Computed values

Within PBEsol ΔSCF on r2SCAN+rVV10 geometries, a C atom (in C6O6W; bonded to O and W, and to N of the surface) of reacted W(CO)6 (turned into C6H2NO6W (with NH2 from the slab, on Si)) on β-Si3N4(0001) surface with 6.0 NH2 and 6.0 NH groups per nm² (areal coverage of 0.67 per square nanometer) (remark: its lab check passed, but had no case like this; other products may be lower; less sure, as electrons probably drifted into a level that the hole pulls down) is found to have a C 1s BE (vs. E_vac of the adsorbate-free surface, one-point calibration to experiment) of 290.82 eV.